Calculations on hexagonal K2W4O13 in P6, hexagonal with LDA, for one domain at 0 K yield a magnitude of the longitudinal piezoelectric coefficient d_33 along c of 48.7 pC/N.
Calculations on tetragonal Sn3Sb2Te3 in P4/mmm, tetragonal (wavelength: 633, thickness: 10) with PBE, for the best-conducting or the mean polarisation yield a lowest plasmon energy (best-conducting or mean polarization) of 5.26 eV.